Calculated properties

PET-MAD-S 1.6+D3(BJ) (machine-learned potential) run on Cs2NaLiGe2F12 (C2) finished: shear modulus (Hill average) = 11.27 GPa, Young's modulus (Hill average) = 29.85 GPa, highest zone-centre vibration of the computed cell = 608.6 cm⁻¹, energy of mixing from CsLiGeF6 and CsNaGeF6 in the P312 structure = 2.456 meV/atom, Poisson's ratio (Hill average) = 0.325, longitudinal speed of sound in a polycrystal = 3.501 km/s